Calculated properties

Al2Pt4Y [P42/mnm, no. 136]; PBE; ΔEf: -0.98 eV/atom
Lu2O6SrTi [P21, no. 4]; r2SCAN; ΔEf: -3.58 eV/atom
Cr2KMnTe3 [P21/m, no. 11]; PBE; ΔEf: -0.35 eV/atom
Br7Nb2Ti [I4/mmm, no. 139]; r2SCAN+D4; ΔEf: -1.15 eV/atom
SrLaNi4Pt6 [P6/mmm]; r2SCAN; ΔEf: -0.61 eV/atom
F6GaRb2Tl [Fm-3m, no. 225]; r2SCAN; ΔEf: -2.80 eV/atom
FeAsTe [P21/c]; r2SCAN; ΔEf: -0.12 eV/atom
Ag3TaTe4 [P-43m, no. 215]; r2SCAN+rVV10; ΔEf: -0.21 eV/atom